Simulation summary

- TaWGeSi<sub>3</sub> (space group #99), neutral point defect V<sub>Si</sub> (next to 1 Ge, 4 Si, 1 Ta and 4 W), calculated in a cell of 24 atoms: DFT (PBEsol) DOS near E<sub>F</sub> (about ±0.4 eV) 0.359 states/eV per atom